DFT results

We ran PET-OMAD-S (machine-learned potential) on RbKCaH4 in No. 107 and found that its energy of formation is -0.35 eV/atom.
When PtNi5Al6 in Cmmm is calculated with r2SCAN+rVV10, the energy of formation is -0.72 eV/atom.